Simulation summary

r2SCAN on r2SCAN+rVV10 geometries predicts that an F atom (bonded to B) of intact adsorbed BF3 on amorphous HfO2 with a surface fluorine density of 6.7 nm⁻² (surface coverage 0.84 nm⁻²) (remark: one small patch, and a learned potential made the glass; the surface is metastable, as it has a lower form) has a ground-state QTAIM charge of F of -0.83 e, a Bader charge on core-ionised F, counting the hole's positive charge of 0.01 e and an extra electrons in the adsorbate's Bader volumes with the core hole relative to the ground state (overestimate of charge transfer) of 0.14.